Computed values

GaAs/GaAs0.375P0.625 on In0.3125Al0.6875P(110) / HSE06 + spin-orbit coupling / conduction band lineup (second layer measured from the first layer): 0.176 eV / valence band lineup (first layer measured from the second layer): 0.312 eV / calculated band gap Eg of the first layer: 1.381 eV / calculated band gap Eg of the second layer: 1.869 eV
Si0.9375Sn0.0625/Si0.6875Ge0.3125 on Si(110) / HSE06 + spin-orbit coupling / conduction band lineup (second layer measured from the first layer): 0.139 eV / valence band lineup (first layer measured from the second layer): -0.070 eV / calculated band gap Eg of the first layer: 0.778 eV / calculated band gap Eg of the second layer: 0.848 eV
In0.25Al0.75As/Ge on In0.25Al0.75As(110) / HSE06 + spin-orbit coupling (remark: this method failed a lab check: barrier for electrons) / conduction band lineup (second layer measured from the first layer): -0.527 eV
InSb–Cd₀.₀₆₂₅Mg₀.₉₃₇₅Te heterointerface, coherently strained to (110)-oriented InSb / HSE06 + spin-orbit coupling (remark: this method failed a lab check: barrier for electrons) / conduction band lineup (second layer measured from the first layer): 1.216 eV
BaSnO₃–LaSc₀.₅Lu₀.₅O₃ heterointerface, coherently strained to (001)-oriented LaSc₀.₅Lu₀.₅O₃ / a dielectric-dependent hybrid + spin-orbit coupling (remark: this method failed a lab check: barrier for electrons) / conduction band lineup (second layer measured from the first layer): 3.945 eV
AlP0.0625Sb0.9375/InAs on InAs(001) / HSE06 + spin-orbit coupling / conduction band lineup (second layer measured from the first layer): -1.347 eV / valence band lineup (first layer measured from the second layer): 0.187 eV / calculated band gap Eg of the first layer: 1.460 eV / calculated band gap Eg of the second layer: 0.300 eV
Si₀.₃₄₃₇₅Ge₀.₆₅₆₂₅–Si₀.₈₇₅Sn₀.₁₂₅ heterointerface, coherently strained to (001)-oriented Si₀.₂₅Ge₀.₇₅ / HSE06 + spin-orbit coupling / conduction band lineup (second layer measured from the first layer): -0.310 eV / valence band lineup (first layer measured from the second layer): 0.192 eV / calculated band gap Eg of the first layer: 0.886 eV / calculated band gap Eg of the second layer: 0.768 eV
Hg₀.₅Zn₀.₅Se–MgS₀.₁₈₇₅Se₀.₈₁₂₅ heterointerface, coherently strained to (001)-oriented InP / HSE06 + spin-orbit coupling / conduction band lineup (second layer measured from the first layer): 1.580 eV / valence band lineup (first layer measured from the second layer): 1.181 eV / calculated band gap Eg of the first layer: 0.845 eV / calculated band gap Eg of the second layer: 3.606 eV
Zn₀.₅₆₂₅Cd₀.₄₃₇₅Se₀.₁₈₇₅Te₀.₈₁₂₅–Hg₀.₆₈₇₅Zn₀.₃₁₂₅S₀.₀₆₂₅Se₀.₉₃₇₅ heterointerface, coherently strained to (001)-oriented ZnTe / HSE06 + spin-orbit coupling / conduction band lineup (second layer measured from the first layer): -1.384 eV / valence band lineup (first layer measured from the second layer): 0.268 eV / calculated band gap Eg of the first layer: 1.463 eV / calculated band gap Eg of the second layer: 0.347 eV
GaAs₀.₃₇₅P₀.₆₂₅–AlAs₀.₆₈₇₅P₀.₃₁₂₅ heterointerface, coherently strained to (110)-oriented GaAs₀.₃₇₅P₀.₆₂₅ / HSE06 + spin-orbit coupling / conduction band lineup (second layer measured from the first layer): -0.562 eV / valence band lineup (first layer measured from the second layer): 0.333 eV / calculated band gap Eg of the first layer: 2.042 eV / calculated band gap Eg of the second layer: 1.814 eV
MgSe0.75Te0.25/GaSb on GaSb(110) / HSE06 + spin-orbit coupling (remark: this method failed a lab check: barrier for electrons) / conduction band lineup (second layer measured from the first layer): -0.243 eV
InP–In₀.₃₁₂₅Ga₀.₆₈₇₅As₀.₉₃₇₅P₀.₀₆₂₅ heterointerface, coherently strained to (001)-oriented InP / HSE06 + spin-orbit coupling / conduction band lineup (second layer measured from the first layer): -0.252 eV / valence band lineup (first layer measured from the second layer): -0.505 eV / calculated band gap Eg of the first layer: 1.384 eV / calculated band gap Eg of the second layer: 0.628 eV
Al₀.₆₂₅Ga₀.₃₇₅As₀.₁₂₅P₀.₈₇₅–In₀.₃₁₂₅Ga₀.₆₈₇₅As₀.₉₃₇₅P₀.₀₆₂₅ heterointerface, coherently strained to (001)-oriented AlAs / HSE06 + spin-orbit coupling / conduction band lineup (second layer measured from the first layer): -0.196 eV / valence band lineup (first layer measured from the second layer): -0.667 eV / calculated band gap Eg of the first layer: 1.800 eV / calculated band gap Eg of the second layer: 0.938 eV
GaAs₀.₈₁₂₅P₀.₁₈₇₅–In₀.₃₁₂₅Al₀.₅₆₂₅Ga₀.₁₂₅P heterointerface, coherently strained to (001)-oriented GaAs₀.₈₁₂₅P₀.₁₈₇₅ / HSE06 + spin-orbit coupling / conduction band lineup (second layer measured from the first layer): -0.084 eV / valence band lineup (first layer measured from the second layer): 0.688 eV / calculated band gap Eg of the first layer: 1.554 eV / calculated band gap Eg of the second layer: 2.158 eV
InAs–In₀.₁₈₇₅Al₀.₈₁₂₅As₀.₁₈₇₅Sb₀.₈₁₂₅ heterointerface, coherently strained to (001)-oriented GaSb / HSE06 + spin-orbit coupling / conduction band lineup (second layer measured from the first layer): 1.398 eV / valence band lineup (first layer measured from the second layer): -0.204 eV / calculated band gap Eg of the first layer: 0.263 eV / calculated band gap Eg of the second layer: 1.457 eV
In₀.₆₂₅Ga₀.₃₇₅As₀.₅₆₂₅P₀.₄₃₇₅–In₀.₈₁₂₅Al₀.₁₈₇₅As₀.₂₅P₀.₇₅ heterointerface, coherently strained to (001)-oriented InP / HSE06 + spin-orbit coupling / conduction band lineup (second layer measured from the first layer): 0.291 eV / valence band lineup (first layer measured from the second layer): 0.258 eV / calculated band gap Eg of the first layer: 0.915 eV / calculated band gap Eg of the second layer: 1.464 eV